Simulation summary

Crystal; Case; Method; Remark; Result
dried amorphous SiO2, with strained, exposed Si and 1.4 free OH per nm²; "surface O atom (bonded to 3 Si; 3.7 Å below the adsorbate-free surface's top heavy atom) beside reacted SiHCl3 (split into Cl3Si (on O) and H (on Si)), coverage 0.69 per nm²"; PBEsol ΔSCF on r2SCAN+rVV10 geometries; "its lab check passed, but had no case like this; one small patch, and a learned potential made the glass; the surface is metastable, as it has a lower form; other products may be lower"; "BE(O 1s) relative to E_vac of the surface prior to adsorption (single-line experimental calibration) 538.99 eV; O 1s binding energy shift relative to the substrate peak 0.81 eV"
amorphous InGaZnO₄ with 6.9 OH groups/nm²; "surface O atom (bonded to 2 Zn, and to Hf of the adsorbate; accepting an H bond from O; 1.7 Å below the adsorbate-free surface's top heavy atom) beside intact adsorbed HfCl4, adsorbed at an areal density of 0.86/nm²"; r2SCAN ΔSCF on r2SCAN+rVV10 geometries; "its lab check passed, but had no case like this; one small patch, and a learned potential made the glass; the surface is metastable, as it has a lower form; a bond of the surface opens"; "BE(O 1s) relative to E_vac of the surface prior to adsorption (single-line experimental calibration) 534.57 eV; O 1s binding energy shift relative to the substrate peak 0.02 eV; initial-state contribution to the O 1s core-level shift relative to the substrate peak -0.17 eV; ΔBE_final(O 1s) vs. substrate peak 0.19 eV"
pristine NiAl (110) facet; O atom (bonded to H, and to 2 Al and Ni of the surface) of intact adsorbed OH, adsorbed at an areal density of 1.08/nm²; r2SCAN ΔSCF on r2SCAN+rVV10 geometries; its lab check passed, but had no case like this; Fermi-referenced O 1s XPS binding energy calibrated to a single measured peak 532.35 eV
bare monoclinic ZrO2(-111); "surface O atom (bonded to 2 Zr, and to Hf of the adsorbate; 0.1 Å above the adsorbate-free surface's top heavy atom) beside the adsorbed product of the step HfCl4 → HfCl3* + Cl*, coverage 0.75 per nm²"; HSE06 ΔSCF on r2SCAN+rVV10 geometries; "its lab check passed, but had no case like this; the product may have lower forms"; "BE(O 1s) relative to E_vac of the surface prior to adsorption (single-line experimental calibration) 535.43 eV; O 1s binding energy shift relative to the substrate peak 0.25 eV"
clean (-111) face of HfO₂ in the monoclinic phase; "surface O atom (bonded to 4 Hf; 2.2 Å below the surface's top heavy atom; one of 6 alike)"; r2SCAN ΔSCF on r2SCAN+rVV10 geometries; its lab check passed, but had no case like this; "O 1s core ionization energy (vacuum-level reference, calibrated using one measured peak) 535.37 eV; O 1s binding energy shift relative to the substrate peak -0.12 eV; initial-state contribution to the O 1s core-level shift relative to the substrate peak -0.23 eV; ΔBE_final(O 1s) vs. substrate peak 0.11 eV"
amorphous Al₂O₃ with 7.2 OH groups/nm²; "surface O atom (bonded to H and 2 Al, and to Hf of the adsorbate; donating an H bond to O; 1.4 Å below the adsorbate-free surface's top heavy atom) beside intact adsorbed HfF4, adsorbed at an areal density of 0.90/nm²"; PBEsol ΔSCF on r2SCAN+rVV10 geometries; "its lab check passed, but had no case like this; one small patch, and a learned potential made the glass; the surface is metastable, as it has a lower form; a bond of the surface opens"; "BE(O 1s) relative to E_vac of the surface prior to adsorption (single-line experimental calibration) 537.28 eV; O 1s binding energy shift relative to the substrate peak 1.24 eV"
O-precovered Ru(0001) (0.25 ML, hcp sites, 2×2); "surface O atom (bonded to 2 Ru, and to Si of the adsorbate; 0.6 Å above the adsorbate-free surface's top heavy atom) beside reacted SiCl4 (split into Cl2Si (on O and Ru) and 2 × Cl (on Ru)), adsorbed at an areal density of 0.99/nm²"; r2SCAN ΔSCF on r2SCAN+rVV10 geometries; "its lab check passed, but had no case like this; other products may be lower"; Fermi-referenced O 1s XPS binding energy calibrated to a single measured peak 529.89 eV
TiN(111)/orthorhombic Hf₀.₅Zr₀.₅O₂/TiN(111) stack with 5.6 additional O atoms per nm²; "O atom (bonded to 2 Hf at 2.11 to 2.27 Å and 2 Zr at 2.19 to 2.23 Å; 2.6 Å from the defect's centre; 4.1 Å into the orthorhombic Hf0.5Zr0.5O2 from the electrode's outer plane that the polarization points away from) at interstitial H (2.2 Å into the orthorhombic Hf0.5Zr0.5O2 from the electrode's outer plane that the polarization points away from) in a stack"; LAK ΔSCF on r2SCAN geometries; "atoms' shifts narrowly missed their lab check; one small model of the interface; the oxide has a head-to-head domain wall; the oxide's binding energies are probably too high"; XPS binding energy of O 1s with respect to the Fermi level, calibrated to a single experimental line 531.51 eV